DFT results

SrRhAs (space group P6₃/mmc) was studied in LDA, where its volume equals 21.9 Å³/atom.

Within r²SCAN, RbAlS₂ (space group C2/c) is found to have a hole mass (harmonic mean over directions) of 1.690 m_e.

AlB₂N₃ (space group I-4m2) (biaxially strained by +0.5% in the (001) plane) was studied in HSE06, where its theoretical smallest direct gap equals 4.967 eV.

SbB3P2As2 (space group P3m1) was studied in GFN1-xTB (tight binding), where its lowest optical phonon at the zone centre (negative if imaginary) equals 48.92 cm⁻¹.

Within HSE06, LaCu₂Zn₂B (space group P4/mmm) is found to have a formation energy of -0.09 eV/atom.

VHg₂ (space group I4/mmm) was studied in PBEsol+DMFT, where its largest lasting moment of a d shell in the paramagnet equals 2.712 μB and its largest instantaneous moment of a d shell equals 3.124 μB.

ZrPt₅As (space group P4/mmm) was studied in r²SCAN, where its density equals 16.28 g/cm³, its mean distance to the nearest neighbour equals 2.642 Å, its lattice constant a equals 4.030 Å, its lattice constant c equals 7.173 Å and its mean distance from the Pt site to its first shell of neighbours equals 2.827 Å.

MoRu₂ (space group P6₃/mmc) was studied in r²SCAN, where its phonon-limited resistivity at 300 K equals 17.5 μΩ cm.

HfTiSnO₆ (space group P312) (at 4.5 GPa) was studied in HISS, where its theoretical band gap equals 4.54 eV.

Within AM05, Ba₄SbICl₄ (space group Cm) (+1.5% axial strain along [010] at fixed cross-section) is found to have a theoretical band gap of 1.76 eV.

Within r2SCAN+rVV10, Cu₂NiAl₃ (space group P4/mmm) is found to have a density of states within about 0.2 eV of the Fermi level of 0.207 states/eV per atom.

Within HSE06, Sr2HgMoO6 (space group I4/m) is found to have a density of 6.772 g/cm³, a mean distance to the nearest neighbour of 2.070 Å, a lattice constant a of 5.776 Å, a lattice constant c of 8.347 Å and a mean distance from the Hg site to its 6 nearest neighbours of 2.320 Å.